DFT results

1. Ag1 Mn1 S4 Sn1(110) surface (Imma), a half layer of Ag termination above S, from the bulk band edges: HSE EA 5.6 eV
2. Heusler Co2MnSi (Fm-3m), dilute Mg solute: r²SCAN (remark: it replaces Mn) ΔH_soln (at solute saturation) 0.37 eV, volume change ΔV 1.0 Å³ per solute atom
3. ordered Sn0.5Ge0.5O2 (Cmmm), substitutional Tm on the Sn site, optimal growth conditions for forming the defect: r2SCAN with HSE06 band edges (remark: further charges may be stable) formation energy in the 0 charge state with the Fermi level at the valence band maximum 3.01 eV, formation energy in the -1 charge state with the Fermi level at the valence band maximum 3.79 eV
4. Cu2 Ge1 Se4 Sr1 (Ama2), Sr-on-Cu antisite: HSE (remark: further charges may be stable) (+1/-1) transition level above the valence band 1.65 eV, (+1/-1) transition level below the conduction band 0.05 eV
5. Ba3 Fe1 N3(10-11) surface (P63/m), Ba termination above Ba and N, from the bulk band edges: HSE VBM depth below vacuum 1.9 eV
6. C6H3Cl2OTl (P21/c), electron self-trapping: r2SCAN+rVV10 self-trapping energy 0.36 eV, level position below the CBM 1.16 eV, lattice distortion energy 0.80 eV, hopping barrier 0.06 eV
7. ordered Cd0.8Zn0.2S (R3m), S-on-Zn antisite: HSE (remark: further charges may be stable) (+1/0) donor level above the valence band 0.59 eV, (+1/0) donor level below the conduction band 1.61 eV, (0/-2) transition level above the valence band 1.95 eV, (0/-2) transition level below the conduction band 0.25 eV
8. Ga0.255Al0.745As (F-43m), random alloy: r²SCAN volume per atom 23 Å³/atom
9. 4H-carborundum, C vacancy: HSE (-1/-2) double acceptor level above the valence band 2.74 eV, (-1/-2) double acceptor level below the conduction band 0.40 eV
10. beta-sodium metagallate, substitutional C on the O site, crystallographic site 4a located at 0.04, 0.59, 0.36: HSE (remark: further charges may be stable) (0/-1) acceptor level above the valence band 3.95 eV, (0/-1) acceptor level below the conduction band 0.70 eV
11. La6FeCoIn2 (I4mm), (001) surface, ending in La2In2 over Fe and, on the other side, ending in La4Co over Fe: r²SCAN average surface energy 0.76 J/m2, half the trace of the mean surface stress tensor (tensile positive) 0.8 N/m
12. indium orthoniobate (P2/c), native Nb interstitial: DD-RSH-CAM zero-phonon line for hole capture in charge state +4 3.30 eV, dFC (hole capture, initial charge state +4) 1.38 eV, mean phonon energy Eph for capture of a hole by the +4 charge state 71 meV, lower bound on the electron–phonon coupling strength (Huang–Rhys S) for hole capture at defect charge +4 19.5, classical barrier for nonradiative hole capture in charge state +4 0.67 eV, vertical emission energy for radiative hole capture by the +4 state 1.92 eV
13. zinc-blende CdTe (F-43m), Cl on Te's site next to In on Cd's site: HSE metastable (+2/+1) double donor level above the valence band 1.07 eV, metastable (+2/+1) double donor level below the conduction band 0.44 eV, metastable (+1/0) donor level above the valence band 0.90 eV, metastable (+1/0) donor level below the conduction band 0.61 eV
14. fergusonite gadolinium orthoniobate(11-1) surface, O termination above Gd: r²SCAN tensile surface stress τ averaged over in-plane directions 0.9 N/m
15. BaMo(PO4)2 (P-1), (110) surface, ending in O over O: r2SCAN+U surface energy σ 0.7 J/m2
16. 3R-calcium digermanide(10-14) surface, Ge termination above Ca: r²SCAN tensile surface stress τ averaged over in-plane directions 0.9 N/m